Computed values

r2SCAN+DMFT at 600 K with no U on the anions and a fixed double counting, paramagnetic, from the conductivity under 0.5 eV run on cubic Na3Co4As4 (I-43m), double counting: fixed, bands: r2scan, kelvin: 600, wavelength: 5000 finished: plasma energy of the conductivity under 0.5 eV by DMFT = 3.11 eV
r2SCAN+DMFT at 600 K with no U on the anions and a fixed double counting, paramagnetic, from the conductivity under 0.5 eV run on trigonal Fe5AlS8 (P3m1) finished: plasma energy of the conductivity under 0.5 eV by DMFT = 2.75 eV
r2SCAN+DMFT at 600 K with a fixed double counting, paramagnetic, from the conductivity under 0.5 eV run on CaFeB4 (Pbam), double counting: fixed, bands: r2scan, kelvin: 600, wavelength: 5000 finished: plasma energy of the conductivity under 0.5 eV by DMFT = 2.49 eV
r2SCAN+DMFT at 600 K with a fixed double counting, paramagnetic, from the conductivity under 0.5 eV run on orthorhombic YFeB2 (Pnma), double counting: fixed, bands: r2scan, kelvin: 600, wavelength: 5000 finished: plasma energy of the conductivity under 0.5 eV by DMFT = 2.85 eV
r2SCAN+DMFT at 600 K with U = 7 eV and no U on the anions, paramagnetic, from the conductivity under 0.5 eV run on orthorhombic LaTiO3 (Pnma), u: 7.0, double counting: following, bands: r2scan, kelvin: 600, wavelength: 633 (remark: as a metal, which may be false) finished: plasma energy of the conductivity under 0.5 eV by DMFT = 1.73 eV
r2SCAN+DMFT at 600 K with a fixed double counting, paramagnetic, from the conductivity under 0.5 eV run on trigonal Co2AlSi2 (P-3m1), double counting: fixed, bands: r2scan, kelvin: 600, wavelength: 5000 finished: plasma energy of the conductivity under 0.5 eV by DMFT = 4.45 eV
r2SCAN+DMFT at 600 K with no U on the anions, paramagnetic, from the conductivity under 0.5 eV run on orthorhombic Sr3Ti3O8 (Cmmm), double counting: following, bands: r2scan, kelvin: 600, wavelength: 633 finished: plasma energy of the conductivity under 0.5 eV by DMFT = 2.55 eV
r2SCAN+DMFT at 600 K with a fixed double counting, paramagnetic, from the conductivity under 0.5 eV run on orthorhombic Fe2Pt3 (Fdd2) finished: plasma energy of the conductivity under 0.5 eV by DMFT = 4.83 eV
r2SCAN+DMFT at 600 K with no U on the anions and a fixed double counting, paramagnetic, from the conductivity under 0.5 eV run on orthorhombic SrCoN (Cmcm), double counting: fixed, bands: r2scan, kelvin: 600, wavelength: 5000 finished: plasma energy of the conductivity under 0.5 eV by DMFT = 2.12 eV
r2SCAN+DMFT at 600 K with no U on the anions and a fixed double counting, paramagnetic, from the conductivity under 0.5 eV run on orthorhombic TiTaO4 (Cmm2), double counting: fixed, bands: r2scan, kelvin: 600, wavelength: 5000 finished: plasma energy of the conductivity under 0.5 eV by DMFT = 1.74 eV
r2SCAN+DMFT at 600 K with a fixed double counting, paramagnetic, from the conductivity under 0.5 eV run on tetragonal manganese silicide (P4/mmm), double counting: fixed, bands: r2scan, kelvin: 600, wavelength: 5000 finished: plasma energy of the conductivity under 0.5 eV by DMFT = 5.72 eV
r2SCAN+DMFT at 600 K with a fixed double counting, paramagnetic, from the conductivity under 0.5 eV run on monoclinic Dy3Fe2B10 (P2/m), double counting: fixed, bands: r2scan, kelvin: 600, wavelength: 5000 finished: plasma energy of the conductivity under 0.5 eV by DMFT = 3.36 eV
r2SCAN+DMFT at 600 K with no U on the anions and a fixed double counting, paramagnetic, from the conductivity under 0.5 eV run on MnFeNS (Pna21), double counting: fixed, bands: r2scan, kelvin: 600, wavelength: 5000 (remark: as a metal, which may be false) finished: plasma energy of the conductivity under 0.5 eV by DMFT = 3.64 eV
r2SCAN+DMFT at 600 K with no U on the anions, paramagnetic, from the conductivity under 0.5 eV run on tetragonal LiMgMn2GeAs (P4mm), double counting: following, bands: r2scan, kelvin: 600, wavelength: 5000 finished: plasma energy of the conductivity under 0.5 eV by DMFT = 1.69 eV
r2SCAN+DMFT at 600 K with no U on the anions and a fixed double counting, paramagnetic, from the conductivity under 0.5 eV run on trigonal NiFe2Al2Te3 (P-3m1), double counting: fixed, bands: r2scan, kelvin: 600, wavelength: 5000 finished: plasma energy of the conductivity under 0.5 eV by DMFT = 2.38 eV
r2SCAN+DMFT at 600 K with no U on the anions, paramagnetic, from the conductivity under 0.5 eV run on YTi3O6 (Ia-3), double counting: following, bands: r2scan, kelvin: 600, wavelength: 633 (remark: as a metal, which may be false) finished: plasma energy of the conductivity under 0.5 eV by DMFT = 2.05 eV
r2SCAN+DMFT at 600 K with no U on the anions, paramagnetic, from the conductivity under 0.5 eV run on PbRu2O6 (P-31m), double counting: following, bands: r2scan, kelvin: 600, wavelength: 633 (remark: as a metal, which may be false) finished: plasma energy of the conductivity under 0.5 eV by DMFT = 2.86 eV
r2SCAN+DMFT at 600 K with no U on the anions, paramagnetic, from the conductivity under 0.5 eV run on Ti2N2F (C2/m) finished: plasma energy of the conductivity under 0.5 eV by DMFT = 3.41 eV
r2SCAN+DMFT at 600 K with a fixed double counting, paramagnetic, from the conductivity under 0.5 eV run on orthorhombic Mn3Co4Ge6 (Cmm2) finished: plasma energy of the conductivity under 0.5 eV by DMFT = 3.74 eV
r2SCAN+DMFT at 600 K with no U on the anions, paramagnetic, from the conductivity under 0.5 eV run on hexagonal Sc8Hf3TaN12 (P6_3/mmc) finished: plasma energy of the conductivity under 0.5 eV by DMFT = 4.31 eV
r2SCAN+DMFT at 600 K with no U on the anions, paramagnetic, from the conductivity under 0.5 eV run on tetragonal Mg7Ti9N16 (P-42m) finished: plasma energy of the conductivity under 0.5 eV by DMFT = 2.88 eV
r2SCAN+DMFT at 600 K with no U on the anions and a fixed double counting, paramagnetic, from the conductivity under 0.5 eV run on trigonal LiCu2Mn6Te9 (P3m1) finished: plasma energy of the conductivity under 0.5 eV by DMFT = 2.70 eV
r2SCAN+DMFT at 600 K with no U on the anions and a fixed double counting, paramagnetic, from the conductivity under 0.5 eV run on tetragonal Li2MgMn3GeAs2 (P4/nmm), double counting: fixed, bands: r2scan, kelvin: 600, wavelength: 5000 finished: plasma energy of the conductivity under 0.5 eV by DMFT = 2.30 eV
r2SCAN+DMFT at 600 K with no U on the anions, paramagnetic, from the conductivity under 0.5 eV run on orthorhombic Ca2LaTi3N6 (Pmmn), double counting: following, bands: r2scan, kelvin: 600, wavelength: 5000 finished: plasma energy of the conductivity under 0.5 eV by DMFT = 2.32 eV